DFT results

Q: What does HISS give for a single silicon vacancy near the boundary between SiO2 and (110) Si0.75Ge0.25 epitaxially strained to Si (0.8 Å from interface 2 on the Si0.75Ge0.25 side, at a site with 1 O and 3 Si nearest neighbours) (remark: one site in one model; one charge is only metastable; includes a wider rearrangement of the stack; its rebonding leaves an atom further out short of a bond; not converged with the cell's size; the same calculation in HSE06 missed its lab check)?
A: The +2/+1 trap level above the Si0.75Ge0.25 valence band edge is -0.39 eV, the +2/0 trap level above the Si0.75Ge0.25 valence band edge is -0.52 eV and the +1/0 trap level above the Si0.75Ge0.25 valence band edge is -0.65 eV.

Q: What does r²SCAN give for H interstitial near the interfaces of ZrO2 on SiO2 on Si(001) (2.0 Å into the amorphous ZrO2 from interface 3, the second interface of SiO2 with ZrO2, bonded to 1 O at charge +1, bonded to 2 Zr at charge -1, Fermi level at the VBM of Si, against H2 molecules) (remark: one site in one model; not converged with the cell's size; its depth differs with its charge; not checked against measurements)?
A: The ΔE_f, charge state -1 is 0.48 eV.

Task: estimate the RPBE//r2SCAN+rVV10 result for the ligand transfer Cl* + Hacac → acac* + HCl, which hands acac to a top La atom (originally bonded to 8 Cl) on LaCl3(10-10) (1.96 nm² cell) (remark: not checked against measurements).
Answer: binding energy of the reactant on the surface before reaction (negative if bound) -0.14 eV, net reaction energy including product desorption, relative to the separated reactants 0.14 eV, reaction energy before product desorption, relative to the separated reactants 0.31 eV and product desorption energy -0.17 eV

Task: estimate the PBE0-D3(BJ)/SMD//B3LYP-D4 with no outer waters result for the aqueous conversion of [Zr(H3SiO4)2(H2O)6]²⁺ (dodecahedral, singlet, ligand bound by 2 O, protonated at O ×6) to [Zr(H3SiO4)2(H2O)5]²⁺ (capped octahedral, singlet, ligand bound by 2 O, protonated at O ×6) (balanced by liquid water; ligand, in any protonation state: silicate) (remark: not checked against measurements).
Answer: change in standard Gibbs free energy at 25 °C -19.9 kJ mol⁻¹

Task: estimate the r²SCAN result for an O atom (bonded to 4 In at 2.19 to 2.34 Å) in amorphous In-Zn-O with In:Zn = 2:1 (quenched sample no. 6, free of defects) (remark: such values missed their lab check; a learned potential made the glass).
Answer: ¹⁷O C_Q 2.86 MHz and EFG asymmetry parameter η 0.64

Task: estimate the HSE06 result for Al on Ge's site next to Bi on Ge's site in diamond-cubic Ge (Fd-3m) (in its lowest form at each charge).
Answer: ΔE_f (q = 0) at a hydrostatic volume change ΔV/V_0 = -1.5% 121 meV, ΔE_f (q = 0) at a hydrostatic volume change ΔV/V_0 = +1.5% -117 meV, formation energy relative to the unstrained crystal at -2% biaxial strain in the (001) plane, most stable orientation, defect charge 0 207 meV, formation energy relative to the unstrained crystal at +2% biaxial strain in the (001) plane, most stable orientation, defect charge 0 -207 meV, ΔE_form (-1% strain, uniaxial stress ∥ [110], q = 0, most stable orientation) 48 meV and ΔE_form (+1% strain, uniaxial stress ∥ [110], q = 0, most stable orientation) -53 meV

Task: estimate the HISS result for a Tc-for-Zr substitution in m-zirconium(IV) oxide (spin magnetic moments of 2 and 1 μB in charge states -1 and -2, respectively) (remark: the spin is unsure; such values missed their lab check).
Answer: lattice relaxation energy in charge state -1, starting from the relaxed structure of charge state -2 0.94 eV, Huang–Rhys factor in charge state -1, starting from the geometry of charge state -2 16, effective phonon energy ħΩ in charge state -1, along the -1/-2 configuration coordinate 53 meV, lattice relaxation energy in charge state -2, starting from the relaxed structure of charge state -1 0.87 eV, Huang–Rhys factor in charge state -2, starting from the geometry of charge state -1 15 and effective phonon energy ħΩ in charge state -2, along the -1/-2 configuration coordinate 50 meV

Task: estimate the r²SCAN result for Zn and Hf co-doped wurtzite Al0.67Sc0.33N (2.08% and 2.08% of cation sites, respectively) (no applied stress, one quasirandom Al30Sc16HfZnN48 supercell, lowest-energy route found for polarity inversion of 48 f.u., path unconstrained) (remark: not checked against measurements; its saddle is one of uniform reversal).
Answer: ferroelectric switching barrier 77.5 meV per formula unit

Q: What does ωB97M-V/C-PCM//B3LYP-D4 give for the aqueous cleavage of the Si-Cl bond of Si(SiH3)3-Cl (a cluster model of silicon after a halogen's etch) by HF (3 further explicit waters, etchant at 1 mol/L, associative path) (remark: this method missed its lab check; no saddle was found, so a constrained structure stands in for it)?
A: The Gibbs energy of the Si–Cl cleavage transition state (TS2) at 25 °C measured from the reactants at infinite separation is 21.9 kJ mol⁻¹.

Q: What does optB88-vdW//rev-vdW-DF2 give for atomic H adsorbed on Al/Ni-terminated NiAl(110) precovered with 11.0 H per nm² (1.64 nm² cell) (remark: the same calculation in rev-vdW-DF2 missed its lab check on clean surfaces; the clean surface's cell may differ in width)?
A: The ΔΔE_ads vs. clean surface (positive = weaker binding) is 0.25 eV.

Task: estimate the RPBE+D4 result for In at the coherent Cu(111)/bilayer h-BN interface (one solute per 0.66 nm² of interface, lattice-matched at 1:1 surface cells with a 0° twist, mismatch strain of 0.7% and 0.7% taken up by BN) (remark: the same calculation in r2SCAN missed its lab check; an idealized interface, with no sites tried inside the BN; includes a transfer of charge that parted faces wouldn't have).
Answer: Rice-Wang strengthening energy per solute atom (positive = strengthening, negative = embrittling), solute remaining on the BN surface 2.08 eV

Q: What does harmonic transition-state theory on optB88-vdW//rev-vdW-DF2 give for HCl* → Cl* + H* bond scission on Si-terminated PtSi (011), axes labelled b < a < c, pre-covered with 10.1 F nm⁻² (slab area 1.58 × 10⁻¹⁴ cm² per cell) (remark: the same calculation in rev-vdW-DF2 missed its lab check on clean surfaces' barriers; the layer has a lower arrangement that the search missed; the barrier may be far too high, as the path may not begin at the reactant's lowest pose; the surface itself rearranges; counts from the reactant's rearranged layer; the top may be too high, as its layer is in a higher form than the reactant's; may include a further rebuilding of the surface; the saddle is mainly another motion than the bond's breaking)?
A: The log10 of the reactive uptake coefficient at 300 °C, excluding site blocking by the layer is -5.9.